DFT results

Crystal & Symmetry & Functional & States at the Fermi level [per eV per atom] \\
\hline
Nb4ZnGa & P4/mcc & r²SCAN & 0.66 \\
SrPd2Ge & P6_3/mmc & r²SCAN & 0.49 \\
CaAu2Ge2 & I4/mmm & r²SCAN & 0.28 \\
La4CoPt & C2/c & r²SCAN & 0.74 \\